Simulation summary

At the r2SCAN+rVV10//rev-vdW-DF2 level, the reaction Ti(CH3CH(CH2)O)* → Ti* + CH3CH(CH2)O* on Si/Ti-terminated C54-TiSi2(131) (axes a < b < c) (remark: this method puts whole depositions too far uphill) shows an energy of reaction with all species adsorbed separately of 0.52 eV.
At the r²SCAN level, the O atom (of those within 4 Å) whose 1s level changes most at an O vacancy (charge 0) in a-InGaZnO (In:Ga:Zn = 1:1:2) (remark: such values missed their lab check; a learned potential made the glass; some sites may ionize in a larger cell; some sites aren't minima in HSE06; some sites include a lasting rearrangement of the glass) shows an average of abs(C_Q) for oxygen-17 over the 3 sites where it is bound to 1 In, 1 Ga and 1 Zn of 5.08 MHz and an average of abs(C_Q) for oxygen-17 over the 7 sites where it is bound to 1 In, 1 Ga and 2 Zn of 2.87 MHz.
According to r²SCAN, an Si2=N• dangling bond near the Si$_3$N$_4$/Si(001) interface (depth in Si = 0.6 Å, relative to interface 1) (remark: one site in one model; the same calculation in HSE06 failed its lab check) has an E(0/-1) − E$_V$, with E$_V$ of Si of 0.16 eV.
At the r2SCAN + harmonic transition-state theory level, a Ge dangling bond (backed by three O) near the interface of GeO2 on Ge(001) (3.7 Å into the amorphous GeO2 from interface 2, total charge 0, reaction: Ge-H + NH3 → Ge-NH2 + H2) (remark: one path at one site in one model; the bonds that change differ from those named; more than one step, with one saddle converged; only H's modes are counted, with one too many at the saddle; no tunnelling; not checked against measurements) shows a forward H/D kinetic isotope effect at 125 °C of 2.0 and a forward H/D kinetic isotope effect at 400 °C of 1.4.
According to r2SCAN on r2SCAN+rVV10 geometries, a surface Hf atom (bonded to 5 O and F, and to F of the adsorbate; 3.4 Å below the adsorbate-free surface's top heavy atom) beside intact adsorbed CHF3 on F/a-HfO$_2$ at 6.7 F atoms nm⁻² (surface concentration Γ = 0.84 nm⁻²) (remark: one small patch, and a learned potential made the glass; the surface is metastable, as it has a lower form) has a ground-state q$_{Bader}$(Hf) of 2.65 e and a net Bader charge of the core-ionized hafnium atom, core-hole charge included of 2.79 e.
According to HSE, the Y-F pair (Y$_{Ge}$–F$_{O}$) in α-quartz GeO$_2$ [#152] (+1 charge state, S = 1/2, symmetry close to C1) has a total spin population on the F atoms of 0.00 electrons, a total spin population on the Ge atoms of -0.01 electrons, a total spin population on the O atoms of 1.02 electrons and a total spin population on the Y atoms of -0.01 electrons.
According to RPBE on rescaled r2SCAN geometries, a freestanding 0.75-nm-diameter nanowire oriented along the [100] direction of Ru$_2$Al$_3$ [#139] (10 atoms/cell, cell formula Al$_6$Ru$_4$) (remark: functionals differ widely on its moments) has a largest atomic moment, m$_{max}$ of 0.33 Bohr magnetons, a lowest signed atom-resolved magnetic moment (positive along the largest moment) of -0.06 Bohr magnetons and a net total of the atom-resolved magnetic moments (10-atom cell) of 0.51 Bohr magnetons.
At the r2SCAN ΔSCF on r2SCAN+rVV10 geometries level, a C atom (in a molecule with no bond to the surface; bonded to 3 H and C; one of 2 alike) of intact adsorbed Hf(MeCp)2Me(OMe) on β-Si3N4(0001) with 6.0 NH2 and 6.0 NH per nm² (coverage 0.67 per nm²) (remark: not checked against measurements) shows a core-level C 1s binding-energy shift (relative to C bonded to 3 H and C in gaseous Hf(MeCp)2Me(OMe)) of -1.32 eV, an initial-state part of the C 1s shift (relative to C bonded to 3 H and C in gaseous Hf(MeCp)2Me(OMe)) of -0.39 eV and a final-state (screening) part of the C 1s shift (relative to C bonded to 3 H and C in gaseous Hf(MeCp)2Me(OMe)) of -0.93 eV.
At the r²SCAN level, a germanium dangling bond with three silicon neighbors near the interface between SiO$_2$ and relaxed Si$_{0.75}$Ge$_{0.25}$(001) (0.5 Å into the Si0.75Ge0.25 from interface 2, total charge 0, reaction: Ge• + H2O → Ge-OH + H) (remark: one path at one site in one model; the released atom ends up bonded, not free; the reactants have a lower arrangement; not checked against measurements) shows a ΔE$_{IS}$ vs. DB⁰ + H$_2$O(g) of -0.05 eV.
At the DD-r2SCAN level, a Be-for-B substitution (Be$_{B}$) in h-BN (spin magnetic moments of 1 and 0 μB in charge states 0 and -1, respectively) (remark: such barriers missed their lab check, and real ones can be far lower) shows a Marcus barrier for hole capture in charge state -1 of 0.33 eV.
According to LAK on r2SCAN geometries, Zn$_2$SnO$_4$ (P$_{4122}$) with 6.25% Zr substitution for Zn (1.5×10²¹ cm⁻³) (neutral dopants periodically arranged on sites of symmetry 2 with 6-fold oxygen coordination, undoped lattice constants from r2SCAN, SOC omitted) (remark: not checked against measurements; another form is close in energy, and other methods may prefer it) has a penetration of the Fermi level into the rigid conduction band of the undoped host filled with as many electrons of 1.902 eV and a Fermi-level density of states N(E$_F$) for the same number of electrons in rigid host bands of 3.5e+21 per eV per cm³.
According to HSE06-D3(BJ)//r2SCAN+rVV10, the reaction Si-O-H* + SiH3(NiPr2) → Si-O-SiH3* + HNiPr2 (next cycle's ligand exchange; following O-H* + SiCl4 → O-SiCl3* + HCl and then O-SiCl3* + H2O → O-SiCl2(OH)* + HCl and then O-SiCl2(OH)* + H2O → O-SiCl(OH)2* + HCl and then O-SiCl(OH)2* + H2O → O-Si(OH)3* + HCl; the grafted Si is bonded to one O of the surface) on α-cristobalite SiO2(101) with 4.9 single silanols per nm² (1.63 nm² cell) (remark: r2SCAN+rVV10 missed its lab check on barriers; a higher saddle may lie on the way; a lower path may exist; the saddle covers only part of the step) has an E$_{act}$ (adsorbed reactants → TS) of 0.42 eV, an energy of the activated complex with the isolated reactants taken as zero of -0.47 eV and an overall barrier for reaction and desorption, taken as the largest uphill energy difference from any earlier to any later state of 0.42 eV.
According to r²SCAN, an In atom (bonded to 5 O; to 6 O without the defect; 2.55 Å from the defect) at an O vacancy holding one H (charge -1; as H on metal; the missing O was bonded to 3 In and 1 Zn; nearest metals In at 1.9 Å, In at 2.1 Å, In at 2.6 Å, Zn at 2.7 Å and In at 2.9 Å) in amorphous ternary oxide containing indium and zinc in a mole ratio of 2 to 1 (remark: such values missed their lab check, which had only other elements; a learned potential made the glass; it may ionize in a larger cell; metals trap two of the electrons, and in HSE06 such forms are almost never as stable as charge +1) has a quadrupole coupling constant C_Q of ¹¹⁵In of -204 MHz and an asymmetry η$_Q$ of the quadrupole coupling tensor of 0.74.
At the r2SCAN+rVV10 level, a Cl atom (in Cl2Ti; bonded to Ti, and to 2 Ta of the surface; one of 2 alike) of the adsorbed product of the step TiCl3* → TiCl2* + Cl* (earlier: TiCl4 dissociates at its bond to Cl) on uncovered (110) face of tantalum (surface concentration Γ = 0.81 nm⁻²) (remark: may be in another magnetic state; the product may have lower forms) shows an internuclear distance of the chlorine-titanium bond of 2.41 Å, a shortest Cl–Ta_surf bond distance of 2.65 Å, a maximum Cl–Ta bond distance to the substrate of 2.70 Å and a Δz above the uppermost heavy atom of the adsorbate-free surface of 2.4 Å.
At the r²SCAN level, an O atom (bonded to 2 Ga and 1 Zn; 2.90 Å from the defect) at interstitial H (charge -1; as H on metal; nearest metals Ga at 1.6 Å, Ga at 2.5 Å, Zn at 2.7 Å, Ga at 2.8 Å and Zn at 3.0 Å) in amorphous ternary oxide containing gallium and zinc in a mole ratio of 1 to 1 (remark: such values missed their lab check; a learned potential made the glass; usually not the lowest form at this charge; includes a lasting rearrangement of the glass) shows an electric quadrupole coupling constant C_Q of the O-17 nucleus of 5.11 MHz and an asymmetry η$_Q$ of the quadrupole coupling tensor of 0.55.
According to harmonic transition-state theory on r2SCAN+rVV10//rev-vdW-DF2, the reaction SiH2I2* → SiHI2* + H* on Ni/Si-terminated NiSi(111) precovered with 5.2 I per nm² (1.16 nm² cell) (remark: the same calculation in rev-vdW-DF2 missed its lab check on clean surfaces' barriers; the layer rearranges into a higher form than its reference, and a lower one may exist; an adsorbed state may be short-lived) has a log10 of the site-normalized backward rate constant in s⁻¹ at unit coverages, 300 °C of 6.1.
According to ωB97M-V//r2SCAN+rVV10, MeOH adsorbed on amorphous Ta2O5 with 4.7 OH per nm² (molecularly adsorbed at 0.79 per nm²) (remark: not checked against measurements; one small patch, and a learned potential made the glass; the surface is metastable, as it has a lower form) has an E$_{ads}$ (negative for stable adsorption) of -1.08 eV.
At the r²SCAN level, an O atom (neighbours In at 2.12 Å (which has 6 O), In at 2.17 Å (5 O), In at 2.17 Å (5 O), In at 2.43 Å (6 O); 3.64 Å from the defect) at an O vacancy holding one H (charge +1; as H on metal; the missing O was bonded to 3 In; nearest metals In at 1.9 Å, In at 2.0 Å, In at 2.1 Å, Zn at 3.5 Å and In at 3.5 Å) in amorphous In-Zn oxide (In:Zn = 5:1) (remark: not checked against measurements; a learned potential made the glass; without the cell's charged background, about 0.2 eV higher per unit of positive charge; with the core hole its sign may differ) shows a ΔE$_B$(O 1s, initial state) with respect to the pristine-film O average of -0.23 eV and an O 1s binding energy shift in the initial-state approximation, relative to the same atom without the defect of -0.49 eV.
At the HSE level, a Pt-for-Ga substitution (Pt$_{Ga}$) in zinc-blende GaSb [#216] (remark: an unsure finite-size correction) shows a 300 K emission peak width (FWHM) for capture of a CBM electron by the 0 charge state of 0.22 eV.
At the r2SCAN with HSE06 band edges level, interstitial Pt in MgAl2O4 spinel [Fd-3m] (in the growth that favours it most, with chemical potentials relative to the elements of 0 eV for Pt) (remark: a lower state may be missing; an unsure finite-size correction; not checked against measurements) shows a formation energy in the +5 charge state with the Fermi level at the valence band maximum of -2.13 eV and a formation energy in the +3 charge state with the Fermi level at the valence band maximum of -0.47 eV.
According to r2SCAN+rVV10, a surface O atom (bonded to 2 H and Al; donating an H bond to O; 0.3 Å below the adsorbate-free surface's top heavy atom) beside intact adsorbed acetic acid on hydroxylated α-Al2O3(0001), with 5.1 terminal OH and 5.1 bridging OH per nm² (coverage 0.73 per nm²) (remark: a bond of the surface opens) has an O-H bond length (min) of 0.97 Å, a max. O-H bond distance of 1.02 Å, an internuclear distance of the oxygen-aluminum bond of 1.95 Å and a d(H···O) of the donated H-bond of 1.58 Å.
According to HSE06 on r2SCAN geometries, an O atom (bonded to 1 In, 1 Ga and 2 Zn; 3.81 Å from the defect) at interstitial H (charge +1; as a hydroxyl; nearest metals Ga at 2.4 Å, Ga at 2.5 Å, Ga at 2.5 Å, Zn at 2.6 Å and In at 3.1 Å) in a-InGaZnO (In:Ga:Zn = 1:3:2) (remark: such values missed their lab check; a learned potential made the glass) has an electric quadrupole coupling constant C_Q of the O-17 nucleus of -2.25 MHz.
According to optB88-vdW//rev-vdW-DF2, the surface reaction Si$_3$H$_8$* + I* → SiH$_3$SiH$_2$SiH$_2$* + HI* on an Mo/Si-terminated tetragonal MoSi$_2$(110) slab (remark: not checked against measurements; an adsorbate has partly split; a bond is so stretched that an adsorbate may be little more than its pieces) has an energy of reaction with all species adsorbed separately of 1.14 eV.
According to r²SCAN, the recoil ejection of Cl from the surface of surface formed when 6.3 Cl atoms per nm² are added to clean Ge(100) with p(2×2) dimer buckling (momentum imparted along the outward normal to the topmost atom, Cl, held to the surface by 1 Cl-Ge bond, 1.28 nm² surface cell at 0 K) has a Cl–Ge internuclear separation for the bond holding it to the surface before the recoil is applied of 2.16 Å and an initial Bader charge of the Cl recoil atom of -0.49 e.
According to rev-vdW-DF2, an isolated W adatom on θ-TaN (0001) whose next N sites are all taken by NH (remark: the same calculation in r2SCAN+rVV10 missed its lab check on metal adatoms; the adatom is metastable, as it's lower once it enters or rearranges the surface; it has partly or wholly broken a bond of the surface; an idealized termination) has an adatom adsorption energy E$_{ads}$ (gas-phase atom as zero, negative if bound) of -6.673 eV.
According to transition-state theory on r2SCAN+rVV10, a single W adatom on Mo(110) with Mg in a quarter of its top layer (remark: not checked against measurements; the added element's arrangement is assumed) has a Γ$_{hop}$ per path in the easiest direction at 25 °C of 2.1e-27 s⁻¹, a Γ$_{hop}$ per path in the easiest direction at 100 °C of 1.8e-19 s⁻¹, a Γ$_{hop}$ per path in the easiest direction at 250 °C of 2e-10 s⁻¹ and a Γ$_{hop}$ per path in the easiest direction at 400 °C of 2e-05 s⁻¹.
According to HSE, oxygen vacancy with incorporated hydrogen near the interface between amorphous HfO$_2$ and the amorphous SiO$_2$ beneath it (2.0 Å into the a-HfO$_2$ from interface 1) (remark: one site in one model; a metastable level; the glass itself may hold the carrier; this method missed its lab check) has a +1/0 trap level above the valence band edge of amorphous HfO$_2$ of 5.15 eV.
At the binary-encounter-Bethe (BEB) theory on G0W0 levels//ωB97X-D3(BJ) level, gaseous ZnHCl (name: chlorohydridozinc) (remark: this method missed its lab check) shows a maximum total electron-impact ionization cross section of 6.83 Å².
At the RPBE on rescaled rev-vdW-DF2 geometries level, one rhodium atom replacing silicon 4.2 Å into CsCl-type RuSi from the (110) facet terminated by ruthenium and silicon (remark: the same calculation in rev-vdW-DF2 missed its lab check on pure metals) shows a Rh_Si defect formation energy with chemical potentials from solid Rh and solid Si of 2.15 eV.
At the DD-PBE0 on HSE06 geometries level, Be on Si's site next to S on C's site in 4H-SiC [P63mc] (4H polytype, charge +1, spin 1/2, on the hexagonal site of Si and the quasi-cubic site of C, about C1 symmetry, nucleus: Si with 4 C at 1.87 to 1.90 Å, 1.87 Å from the atom with the most spin) shows a Voronoi spin population of the atom of 0.007 electrons.
According to LAK on r2SCAN geometries, an In atom (bonded to 5 O at 2.07 to 2.21 Å) in a-InGaZnO (In:Ga:Zn = 5:1:6) (pristine, quenched model 5) (remark: such values missed their lab check, which had only other elements; a learned potential made the glass) has a quadrupole coupling constant C_Q of ¹¹⁵In of -206 MHz.
According to HISS, Ge on Si's site with added H near the interface of nitrided SiO2 on the polar faces of 4H-SiC (3.2 Å deep on the 4H-SiC side of interface 1, nitrided SiO$_2$/Si-face 4H-SiC(0001)) (remark: one site in one model; the same calculation in HSE06 missed its lab check) has a Fermi level above the 4H-SiC VBM at which charge states +1 and -1 have equal formation energy of 2.43 eV.